| crystal | space group | system | method | calculated smallest direct gap [eV] | measured |
|---|---|---|---|---|---|
| tantalum niobium oxide TaNbO₅ | No. 31 | biaxially strained by -3% in the (001) plane | HSE06@PBE | 4.493 | - |
| silver tantalum niobium oxide Ag₂TaNbO₆ | No. 146 | biaxially strained by -1% in the (11-20) plane | DFT (PBE) | 2.024 | - |
| SnGeSSe | No. 160 | - | r2SCAN meta-GGA | 0.428 | - |
| MoW₃Se₇Te | No. 8 | +3.38% shear deformation between [001] and [010] | PBE0 | 2.332 | - |
| InGaO3 | R3c | - | HSE06@PBE | 3.345 | InGaO3 (β-Ga2O3 type, C2/m): band gap = 3.3 eV (approximate) |
| HgZnS2 | P3m1 | -3.6% biaxial strain in the (0001) plane | HSE06@PBE | 1.323 | - |
| Zn2SSe | P3m1 | +0.75% biaxial strain in the (0001) plane | HSE06@PBE | 2.767 | - |
| ordered CdS₀.₅Se₀.₅ | No. 156 | - | DFT (PBE) | 0.680 | - |
| H | Cmce | - | rev-vdW-DF2 | 9.734 | H2 (solid, P63/mmc): optical gap = 11.1 eV (solid hydrogen, absorption edge, approximate) |
| layered alpha-AlLiO₂ | - | biaxially strained by +1% in the (0001) plane | PBE+D3 | 6.335 | - |
| TiSiO₄ | No. 65 | -2.25% [100] uniaxial strain | r2SCAN0 | 3.772 | - |
| ordered Sc₀.₅In₀.₅N | No. 123 | - | GW (G0W0 from LDA) | 1.748 | - |
| HfZrO4 | P-4m2 | +1.2% uniaxial strain along [001] | HSE06@PBE | 6.428 | - |
| CaZnO2 | R-3m | - | GW (G0W0 from PBEsol) | 4.634 | - |
| SrPbHf2O6 | P4/mmm | on the lattice of SrCaHf2O6 | HSE06@PBE | 4.864 | - |
| ordered AlP₀.₅As₀.₅ | No. 160 | P = 1.5 GPa | revPBE+D3(BJ) | 2.282 | - |